Computed values

compound	space group	functional	remark	DOS effective mass m_d* for holes [mₑ]	avg. m_h* [mₑ]	smallest principal effective mass of holes [mₑ]	m_h* along the heaviest direction [mₑ]
cesium hexafluorogermanate (Cs2GeF6)	Fm-3m, No. 225	a calculation of effective masses (r2SCAN on HSE06's structure, without spin-orbit coupling)	or more	50.00	50.00	50.00	50